Calculated properties

| compound | symmetry | system | method | maximum first-shell bond length around palladium [Å] | relative volume change [%] |
|---|---|---|---|---|---|
| Cs3RbPd2Te4 | C2 | at 1 GPa | r²SCAN | 2.671 | -4.059 |